DFT results

Task: estimate the r²SCAN result for Ru₃SnTa₂ [Pmmm].
Answer: theoretical band gap 0.00 eV

Task: estimate the r²SCAN result for 189Os Mössbauer spectroscopy of K₃O₆OsSr₂ [C2/m].
Answer: signed quadrupole coupling constant (QCC) of Os -0.68 mm/s, Vzz(Os) -0.96 ×10²¹ V/m² and asymmetry parameter of the electric field gradient at Os 0.58

Q: What does r²SCAN give for BiF₈Ra₂ [Imm2]?
A: The formation energy from the elements is -3.26 eV per atom.

Q: What does r2SCAN with HSE06 band edges give for Ga on N's site in zinc-blende GaN [F-43m] (remark: further charges may be stable)?
A: The (0/−) level's depth below the conduction band minimum is 0.15 eV.